Simulation summary

a free-standing (110) film of 6 cation layers cut from tetragonal (P42/nmc) HfO2, indexed on a 3.6 × 3.6 × 5.2 Å cell, with 1 × (O replaced by 2 Cl) on each face per 26 Å² cell by r²SCAN+rVV10 (remark: not checked against measurements; the film left that phase as it relaxed, and what it became depends on the search) -> average bond length d$_{avg}$ of surface O coordinated to 3 metal atoms 2.08 Å, mean Bader charge q$_B$ of μ_3-O at the surface -1.30 e, average bond length d$_{avg}$ of surface O coordinated to 4 metal atoms 2.23 Å, mean Bader charge q$_B$ of μ_4-O at the surface -1.37 e
8-cation-layer α-Ga$_2$O$_3$(01-12) slab (corundum, R-3c) in vacuum, hkl relative to a 5.0 Å × 5.0 Å × 13.4 Å cell, unpassivated by r²SCAN+rVV10 (remark: not checked against measurements) -> average bond length d$_{avg}$ of surface O coordinated to 3 metal atoms 1.94 Å, mean Bader charge q$_B$ of μ_3-O at the surface -1.26 e, average bond length d$_{avg}$ of surface O coordinated to 4 metal atoms 2.02 Å, mean Bader charge q$_B$ of μ_4-O at the surface -1.29 e
a free-standing (111) film of 8 cation layers cut from polar orthorhombic (Pca21) Hf0.5Zr0.5O2, polar axis c, Hf and Zr in alternate planes, with 4 × (O replaced by 2 F) on each face per 45 Å² cell by r²SCAN+rVV10 (remark: not checked against measurements) -> mean bond length of oxygen with 3 cation neighbours on the negatively polarised face 2.03 Å, Bader charge averaged over O atoms bound to 3 cations on the face with negative polarization charge -1.24 e, mean bond length of oxygen with 4 cation neighbours on the negatively polarised face 2.22 Å, Bader charge averaged over O atoms bound to 4 cations on the face with negative polarization charge -1.35 e
a free-standing (0001) film of 2 cation layers cut from wurtzite (P63mc) ZnO, 2×2 cell, with 2 × (F⁻ added on the positive face and H⁺ added on the negative face) per 36 Å² cell by r²SCAN+rVV10 (remark: not checked against measurements) -> mean bond length of oxygen with 3 cation neighbours on the negatively polarised face 1.90 Å, Bader charge averaged over O atoms bound to 3 cations on the face with negative polarization charge -1.25 e, mean bond distance to the cations for 3-coordinate OH on the negatively polarised face 2.06 Å, average QTAIM charge of OH with 3 cation neighbors at the surface with negative polarization charge -0.65 e
freestanding (110)-oriented monoclinic ZrO$_2$ (P21/c) thin film with a thickness of 8 cation layers, with 3 adsorbed H$_2$O per face in a 39 Å² surface unit cell by r²SCAN+rVV10 (remark: not checked against measurements) -> average bond length d$_{avg}$ of surface O coordinated to 3 metal atoms 2.10 Å, mean Bader charge q$_B$ of μ_3-O at the surface -1.31 e, mean d(M–OH) for surface OH bonded to 1 cation 2.12 Å, average Bader charge on surface OH species coordinated to 1 metal atom -0.70 e, average bond length of surface OH bridging 2 metal atoms 2.17 Å, average Bader charge of surface OH bonded to 2 cations -0.69 e